Crystal, System, Method, Remark, Result
bare (111) face of copper, "reaction Si(OH)(OtBu)3 → Si(OtBu)3* + OH* (Si(OH)(OtBu)3 = tris(tert-butoxy)(hydroxy)silane), in-plane cell area 1.48 nm²", RPBE//r2SCAN+rVV10, not checked against measurements, "E(adsorbed products) − E(separated reactants), with the surface annealed 2.87 eV"
a-SiO2 (4.1 OH/nm²), "reaction O-[C3H9Si]* + ZrCp(NMe2)3 → O-Zr(C5H5)(NMe2)2* + [C3H9Si]NMe2 (ZrCp(NMe2)3 = (cyclopentadienyl)tris(dimethylamido)zirconium) at a full inhibitor layer of (dimethylamino)trimethylsilane (bound by SiMe3(NMe2) + H* → SiC3H9* + C2H7N; 2.8 per nm²), less one molecule per cell,, in-plane cell area 1.45 nm²", optB88-vdW//r2SCAN+rVV10, "not checked against measurements; a higher saddle may lie on the way; from a constrained structure, not a true saddle; one patch of a glass that a learned potential made; the slab has a lower form", TS energy relative to separated reactants 1.82 eV; reaction barrier from the adsorbed state 2.86 eV
clean TiN(100), "Mo(CO)6 adsorbed on a full inhibitor layer of trimethoxy(phenyl)silane (bound by SiPh(OMe)3 → SiC8H11O2* + CH3O*; 1.1 per nm²), in-plane cell area 1.78 nm²", rev-vdW-DF2//r2SCAN+rVV10, not checked against measurements, molecular adsorption energy (negative if bound) -0.80 eV
bare (110) face of tungsten, "reaction ZrCp(NMe2)3 → Zr(C5H5)(NMe2)2* + NMe2* (ZrCp(NMe2)3 = (cyclopentadienyl)tris(dimethylamido)zirconium) at a full inhibitor layer of butanethiol (bound by BuSH → C4H9S* + ½ H2; 6.1 per nm²), less one molecule per cell,, 1.48 nm² supercell, gas pressure 10 Pa", transition-state theory on r2SCAN+rVV10, "not checked against measurements; a surface atom is drawn up, over an unknown barrier; from a constrained structure, not a true saddle; the reference layer relaxed to a lower form; with estimated vibrations", "log10 A (s⁻¹), reaction from the adsorbed state, 250 °C 8.5; log10[k(250 °C)/s⁻¹] for the adsorbed precursor state reacting -51.0"
a-HfO2 (6.7 OH/nm²), "reaction [C4H9S]* + GaMe3 → Me* + [C4H9S]GaMe2 (GaMe3 = trimethylgallium) at a full inhibitor layer of butanethiol (bound by BuSH + OH* → C4H9S* + H2O; 3.3 per nm²), less one molecule per cell,, 1.19 nm² supercell, gas pressure 10 Pa", transition-state theory on r2SCAN+rVV10, not checked against measurements; no saddle was found; one patch of a glass that a learned potential made; the products lie above the transition state; with estimated vibrations, "log10 of the net turnover frequency in s⁻¹ at 150 °C, neglecting competing reactions -15.6; log10 of the net turnover frequency in s⁻¹ at 250 °C, neglecting competing reactions -11.5; log10 of the net turnover frequency in s⁻¹ at 350 °C, neglecting competing reactions -8.7"
bare (0001) face of ruthenium, "tris(acetylacetonato)ruthenium adsorbed on a full inhibitor layer of aniline (bound by aniline → C6H6N* + ½ H2; 1.9 per nm²), less one molecule per cell,, in-plane cell area 1.57 nm²", r2SCAN+rVV10, -, "shortest distance from the molecule's O to the surface's Ru 2.09 Å; shortest distance from the molecule's C to the surface's Ru 2.15 Å; closest Ru···Ru contact between the adsorbed molecule and the surface 2.58 Å; Δz of the precursor's Ru from the undisturbed layer's top heavy atom, positive above it 0.1 Å; sum of the Bader net atomic charges over the adsorbed molecule -1.53 e"
bare (110) face of molybdenum, "reaction Mo(MeCp)(CO)2(NO) → O* + C8H7MoNO2* (Mo(MeCp)(CO)2(NO) = dicarbonyl(methylcyclopentadienyl)(nitrosyl)molybdenum) at a full inhibitor layer of aniline (bound by aniline → C6H6N* + ½ H2; 2.6 per nm²), less one molecule per cell,, 1.54 nm² supercell, gas pressure 10 Pa", transition-state theory on rev-vdW-DF2//r2SCAN+rVV10, not checked against measurements; with estimated vibrations, Arrhenius activation energy of the reaction from the adsorbed state at 250 °C 0.08 eV; log10[k(250 °C)/s⁻¹] for the adsorbed precursor state reacting 12.3; log10(k_−1/s⁻¹) for the reverse step at 250 °C -19.4; log10 of the reaction probability per surface collision at 250 °C 0.0